[r2SCAN+rVV10] a free-standing (100) film of 6 cation layers cut from polar orthorhombic (Pca21) HfO2, polar axis c, with 1 HF taken up on each face per 25 Å² cell (remark: not checked against measurements): surface energy (mean of both faces, relative to the crystal and free HF at 0 K) = 0.3 J/m2, energy relative to the bulk monoclinic (P21/c) phase and free HF at 0 K = 125.2 meV per cation, energy of the crystal that it was cut from relative to the bulk monoclinic (P21/c) phase = 44.8 meV per cation, energy change from the bare film (per HF taken up, negative if favorable) = -2.650 eV
[PBEsol on r2SCAN+rVV10 geometries] free-standing (011) slab of polar orthorhombic (Pca21) ZrO2 with 8 cation layers, P ∥ c, 3 H2O(ads) per face and 1 H⁺ transferred (+ face → − face) per 38 Å² cell (remark: not checked against measurements): surface energy (mean of both faces, relative to the crystal and free H2O at 0 K) = -0.2 J/m2, energy relative to the bulk monoclinic (P21/c) phase and free H2O at 0 K = -16.6 meV per cation, energy of the crystal that it was cut from relative to the bulk monoclinic (P21/c) phase = 52.3 meV per cation